DFT results

## SrCuH3 (Pm-3m)
r²SCAN results
D_calc: 4.89 g/cm^3
signed distance to the hull of all other phases (positive above): 47 meV per atom
cohesive energy: 2.91 eV atom⁻¹
N(EF): 0.05 per eV per atom

## LiMgN (F-43m)
r²SCAN results
D_calc: 2.45 g/cm^3
experiment: LiMgN (antifluorite type): density = 2.41 g/cm³

## Pd2InSb (P-6m2, hexagonal)
r²SCAN results
D_calc: 9.23 g/cm^3
signed distance to the hull of all other phases (positive above): 32 meV per atom
cohesive energy: 3.77 eV atom⁻¹
N(EF): 0.47 per eV per atom

## dolomite-type BaSn(BO3)2
GGA-PBEsol results
D_calc: 4.83 g/cm^3

## LiCaHg (P-6m2, hexagonal)
GGA-PBEsol results
D_calc: 5.62 g/cm^3
N(EF): 0.61 per eV per atom

## Y2AsO3F3 (P-1, triclinic)
r2SCAN+D4 results
D_calc: 4.39 g/cm^3
signed distance to the hull of all other phases (positive above): 66 meV per atom

## Ca2Au2Bi (Cmmm, orthorhombic)
r²SCAN results
D_calc: 8.96 g/cm^3
signed distance to the hull of all other phases (positive above): 6 meV per atom
cohesive energy: 3.51 eV atom⁻¹
N(EF): 0.24 per eV per atom

## MgNiSb (Pnma, orthorhombic)
r²SCAN results
D_calc: 6.19 g/cm^3
signed distance to the hull of all other phases (positive above): 50 meV per atom
cohesive energy: 3.36 eV atom⁻¹
N(EF): 0.42 per eV per atom

## RbSn(CO3)F (P3m1)
GGA-PBE results
D_calc: 3.75 g/cm^3
signed distance to the hull of all other phases (positive above): -1 meV per atom
cohesive energy: 4.95 eV atom⁻¹

## BaCaPt (Pnma, orthorhombic), spin polarization neglected
r²SCAN results
D_calc: 6.06 g/cm^3
cohesive energy: 3.97 eV atom⁻¹
N(EF): 0.221 per eV per atom

## Zn2BrF3 (P21)
r²SCAN results
D_calc: 4.26 g/cm^3
signed distance to the hull of all other phases (positive above): 95 meV per atom
cohesive energy: 3.26 eV atom⁻¹

## CaNbO2N (I4cm)
r²SCAN results
D_calc: 4.78 g/cm^3
cohesive energy: 6.30 eV atom⁻¹

## Ir2AlSi2 (P-3m1)
r2SCAN+rVV10 results
D_calc: 10.66 g/cm^3
signed distance to the hull of all other phases (positive above): 131 meV per atom
cohesive energy: 6.35 eV atom⁻¹
N(EF): 0.23 per eV per atom

## LaY6Ni (P-3m1, trigonal)
r²SCAN results
D_calc: 4.83 g/cm^3
signed distance to the hull of all other phases (positive above): 63 meV per atom
cohesive energy: 4.20 eV atom⁻¹
N(EF): 0.76 per eV per atom

## YCo3Ge2 (P6/mmm, hexagonal)
r²SCAN results
D_calc: 7.95 g/cm^3
signed distance to the hull of all other phases (positive above): 105 meV per atom
cohesive energy: 4.69 eV atom⁻¹
N(EF): 0.38 per eV per atom

## CNOF5 (P1, triclinic)
rev-vdW-DF2 results
D_calc: 1.93 g/cm^3
signed distance to the hull of all other phases (positive above): 12 meV per atom